1. KNa5O2S (space group Cm): r²SCAN S-wave velocity of the polycrystalline material 2.688 km s⁻¹, Debye temperature (elastic) 321.0 K
2. magnesium vanadium indium nitride (MgV4InN2) (space group P-6m2): MS-B86bl enthalpy of formation -0.51 eV atom⁻¹
3. Mg2ScSn (space group P4/mmm), at 6 GPa: HISS (remark: without LO-TO splitting) highest Γ-point phonon frequency 316 cm^-1
4. AlAs6In6P (space group R3m): PBEsol volume per atom 27.0 Å³/atom
5. zinc vanadium oxide (ZnV2O6) (space group Amm2), (001) in-plane biaxial strain of +1%: PBEsol softest optical mode frequency at q = 0 (negative if unstable) 41.78 cm^-1, relative permittivity ε_r (electronic contribution, averaged over directions) 4.098, isotropically averaged refractive index n(λ → ∞) 2.024
6. CdCu2Se3SiTe (space group Cm): HSE06 volume per atom 24.0 Å³/atom
7. Mg3BeS2Se2 (space group R3m): r²SCAN ρ_calc 2.829 g cm⁻³, average nearest-neighbor distance 2.365 Å, a-axis lattice constant 3.959 Å, c lattice constant 39.43 Å, avg. NN distance at the Be site (4 neighbors) 2.293 Å
8. Pd2Cd5Au (space group Cmmm): PET-MAD-S 1.6 (machine-learned potential) G_VRH 22.08 GPa, aggregate Young's modulus Y (VRH) 61.56 GPa, max. Γ phonon freq. (computed cell) 172.4 cm^-1, Voigt-Reuss-Hill Poisson ratio ν_VRH 0.394, polycrystalline P-wave velocity 3.371 km s⁻¹, S-wave velocity of the polycrystalline material 1.411 km s⁻¹
9. lutetium scandium aluminum oxide (LuSc2AlO6) (space group R3): WC (remark: doubtful: it includes the strain energy of another functional's geometry) enthalpy of formation -3.41 eV atom⁻¹
10. NbRh5 intermetallic (space group Cmmm): HSE06 softest optical mode frequency at q = 0 (negative if unstable) 148.7 cm^-1
11. BaLa2Pt3Sn3 (space group R32): PET-MAD-S 1.6 (machine-learned potential) volume per atom 26.7 Å³/atom
12. CuGeS4Tl (space group I-4), same cell size and shape as CuInGeS4: PBEsol softest optical mode frequency at q = 0 (negative if unstable) 71.24 cm^-1